| Crystal | Space group | Case | Theory | Longest distance from P to its first shell of neighbours [Å] | Mean transverse strain [%] |
|---|---|---|---|---|---|
| InAuAl2P4 | Pmm2 | -1.6% uniaxial strain along [010] | DFT-PBEsol | 2.555 | 0.548 |